First-principles data

With PBEsol, we obtain for the band of the bend of OH bonded to Si (mixed with the Si-O stretch of OH bonded to Si; motion of the slab's own bonds; 2 modes per cell) at the reacting site after the step O-HfI3* + H → O-HfI2* + HI (earlier: HfI4 binds at O-H and loses I as HI) on OH-terminated α-cristobalite SiO2(101) with 4.9 single Si-OH groups per nm² (1.6 nm² cell) (remark: such values missed their lab check in r2SCAN+rVV10; the product may have lower forms) an intensity-weighted band center in the harmonic approximation of 903 1/cm.